Computed values

Formula, Case, Theory, Remark, Result
amorphous Si3N4 with 4.3×10¹⁴ cm⁻² NH2 and 4.3×10¹⁴ cm⁻² NH, "RuO4 adsorbed on a full inhibitor layer of acetic acid (bound by AcOH + NH2* → C2H3O2* + NH3; 4.3 per nm²), slab cell with a surface area of 1.16 nm²", r2SCAN+rVV10, one patch of a glass that a learned potential made; the slab has a lower form, "shortest distance from the molecule's O to the surface's H 2.03 Å; z(Ru, precursor) − z(top heavy atom, undisturbed layer) 0.4 Å; net Bader charge on the adsorbed molecule -0.05 e"
amorphous Al2O3 with 7.2 OH/nm², "Mo(CO)6 adsorbed on a full inhibitor layer of 1,2,4-triazole (bound by triazole + OH* → C2H2N3* + H2O; 2.7 per nm²), slab cell with a surface area of 1.11 nm²", r2SCAN+rVV10, one patch of a glass that a learned potential made; the slab has a lower form, "shortest distance from the molecule's O to the surface's H 2.26 Å; z(Mo, precursor) − z(top heavy atom, undisturbed layer) 0.9 Å; net Bader charge on the adsorbed molecule -0.02 e"
amorphous SiO2 with 4.1 OH/nm², "methoxo(methyl)bis(methylcyclopentadienyl)hafnium adsorbed on a full inhibitor layer of acetic acid (bound by AcOH + OH* → C2H3O2* + H2O; 3.4 per nm²), less one molecule per cell,, slab cell with a surface area of 1.45 nm²", r2SCAN+rVV10, one patch of a glass that a learned potential made; the slab has a lower form, "shortest distance from the molecule's O to the surface's H 1.62 Å; z(Hf, precursor) − z(top heavy atom, undisturbed layer) 0.1 Å; net Bader charge on the adsorbed molecule 0.06 e"
a-WO3 with 4.1 OH/nm² (W native oxide model), "butanal adsorbed, slab cell with a surface area of 1.46 nm²", r2SCAN+rVV10, one patch of a glass that a learned potential made, shortest distance from the molecule's O to the surface's H 1.73 Å; net Bader charge on the adsorbed molecule 0.08 e